DFT (r2SCAN) run on EuPdCd [Pnma], (001) surface, ending in Cd over Pd finished: sphere-integrated magnetisation of the outermost europium atoms = 6.85 μ_B
DFT (r2SCAN) run on beta-Ga2O3 [C2/m], In on Ga's site next to a vacancy of Ga (remark: In_Ga–v_Ga(+1) can rearrange into a lower defect; In_Ga–v_Ga can rearrange into a lower defect; the host may rearrange around In_Ga–v_Ga(+1)) finished: donor level (0/+1) above Ev = -0.06 eV
hybrid DFT (HSE06) run on ScxDy1−xAlO3 (x = 0.5) [Pnma, orthorhombic], randomly substituted solid solution (remark: 4f levels left out) finished: calculated band gap = 6.58 eV
DFT (r2SCAN) run on ClHYb [P4/nmm, tetragonal], (001) surface, terminated by Cl over Yb finished: isotropic surface stress f (tensile positive) = 1.3 N/m
hybrid DFT (HSE06) run on MgZn3Se4 [I-42m], Pm on Zn's site, site 4d at 0 0.5 0.25 (remark: 4f levels left out) finished: donor level (0/+1) above Ev = 2.65 eV, donor level (0/+1) below Ec = 0.03 eV
hybrid DFT (HSE06) run on NaSrBO3 (sodium strontium orthoborate) [P21/c, monoclinic], (001) surface, terminated by Na over O, from the bulk band edges finished: EA = -1.02 eV
DFT (r2SCAN) run on BaNi9P5 [P63/mmc, hexagonal], (10-10) surface, terminated by 2 Ni over 2 P finished: work function = 4.62 eV
r2SCAN+rVV10 with HSE06 band edges run on CdSe2Zn [R3m, rhombohedral] finished: p-type pinning level above the valence band edge = -0.30 eV, n-type doping limit below the CBM = -0.50 eV